Calculated properties

Within DFT (PBEsol), randomly distributed substitutional Br on Rh sites in Rh in Fm-3m, No. 225 (defect-to-lattice-site ratio 5.8:100) is found to have a typical nearest-neighbour Br–Br separation of 3.39 Å, a typical nearest-neighbor distance from Br to Rh of 2.53 Å and a typical nearest-neighbour Rh–Rh separation of 2.63 Å.